[ωB97M-V//ωB97X-D3(BJ)] H-loss channel forming AsF⁻ in DEA to gaseous AsHF (remark: not checked against measurements): thermochemical threshold energy at 0 K = 1.76 eV
[PBE0-D3(BJ)//ωB97X-D3(BJ)] F-loss channel forming TeH⁻ in DEA to gaseous TeHF (remark: not checked against measurements): thermochemical threshold energy at 0 K = 1.29 eV
[ωB97M-V//ωB97X-D3(BJ)] electron-impact ion-pair formation from gas-phase B(GeH3)Cl2 yielding BCl2⁺ and GeH3⁻ (remark: not checked against measurements): thermochemical threshold energy at 0 K = 9.06 eV
[PBE0-D3(BJ)//ωB97X-D3(BJ)] gas-phase EI fragmentation WOCl4 + e⁻ → [WCl4]⁺ + O + 2e⁻ (remark: not checked against measurements): thermochemical threshold energy at 0 K = 14.02 eV
[ωB97M-V//ωB97X-D3(BJ)] dissociative electron attachment to gas-phase TiF4(NH3) yielding F⁻ and TiF3(NH3) (remark: not checked against measurements): thermochemical threshold energy at 0 K = 1.96 eV
[B2GP-PLYP-D3(BJ)//ωB97X-D3(BJ)] W(CO)2⁻ formation through loss of neutral NO in DEA to gaseous W(CO)2(NO) (remark: not checked against measurements; spin-contaminated): thermochemical threshold energy at 0 K = 1.85 eV
[r2SCAN-D4//ωB97X-D3(BJ)] the gas-phase dissociative ionization e⁻ + MoCl3Br2 → MoCl2Br2 + Cl⁺ + 2 e⁻ (remark: not checked against measurements): thermochemical threshold energy at 0 K = 15.08 eV
[CCSD(T)//ωB97X-D3(BJ)] gas-phase EI fragmentation SiF2Br + e⁻ → [SiF2]⁺ + Br + 2e⁻ (remark: not checked against measurements): thermochemical threshold energy at 0 K = 12.62 eV
[CCSD(T)//ωB97X-D3(BJ)] dissociative electron attachment to gas-phase ZnClBr yielding Br⁻ and ZnCl (remark: not checked against measurements): thermochemical threshold energy at 0 K = 0.68 eV
[PBE0-D3(BJ)//ωB97X-D3(BJ)] gas-phase ion-pair formation e⁻ + MoCl4(NCMe) → MoCl4⁻ + MeCN⁺ + e⁻, NCMe: acetonitrile (remark: not checked against measurements): thermochemical threshold energy at 0 K = 9.91 eV
[CCSD(T)//ωB97X-D3(BJ)] gas-phase ion-pair formation e⁻ + Te(NMe2) → Te⁻ + NMe2⁺ + e⁻ (remark: not checked against measurements; a ground state's spin is unsure; the ion is taken intact, though it has a lower isomer): thermochemical threshold energy at 0 K = 8.92 eV
[PBE0-D3(BJ)//ωB97X-D3(BJ)] gas-phase dissociative electron attachment e⁻ + Mg(NH2)(OtBu) → Mg(OtBu)⁻ + NH2 (remark: not checked against measurements): thermochemical threshold energy at 0 K = 2.12 eV